According to mTASK, VRbBr6 (F-43m, no. 216) has a calculated smallest direct gap of 1.035 eV.
According to GGA-PBEsol, KCs2HS2O8 (C2/m, no. 12) (in the unit cell of Cs2KHSe2O8) (remark: doubtful) has a hole mass (harmonic mean over directions) of 7.384 m_e.
At the r²SCAN level, GaMn3 (Pmm2, no. 25) shows a magnetic moment of 2.71 μB/atom. When GaMn3 (D022, I4/mmm) is measured, the saturation moment per atom is 0.26 μB.
At the GGA-PBEsol level, WNb5HfN7 (I4mm, no. 107) shows a formation energy of -1.18 eV/atom.
According to MS2, Ga2AgPt3 (P4/mmm, no. 123) (remark: doubtful: it includes the strain energy of another functional's geometry) has a formation energy of -0.46 eV/atom.
At the r²SCAN level, ordered ScTe0.75Se0.25 (Cmmm, no. 65) shows a volume of 24.3 Å³/atom.
At the r²SCAN level, BaPrAlO4 (I4mm) (remark: doubtful: the cell isn't fully relaxed) shows a volume of 13.3 Å³/atom.
At the MGGAC level, C11b niobium disilicide (strained +6.75% in shear between [100] and [001]) shows a density of states within about 0.2 eV of the Fermi level of 0.289 states/eV per atom and a mean Fermi velocity of 7.274 10⁵ m/s.